DFT results

At the r²SCAN level, Cl at an interstitial site in Rh in Fm-3m, cubic (lowest-energy site, Cl coordinated by 6 Rh) shows a shortest Cl-Rh interatomic distance of 2.16 Å and a separation of the chlorine atom from the closest ideal Cl-neighboring rhodium lattice site of 1.90 Å.